Calculated properties

| Formula | Space group | Case | Theory | Result |
|---|---|---|---|---|
| YH3 | Fm-3m | -1.2% biaxial strain in the (001) plane | PET-OMat-S (machine-learned potential) | energy relative to the unstrained cell 0.229 meV/atom; mean in-plane stress, positive in tension -0.339 GPa |
| α-GaPO4 | P3121 | +1.5% shear strain between [1-100] and [0001] | PBE | energy relative to the unstrained cell 0.355 meV/atom; shear stress 0.555 GPa |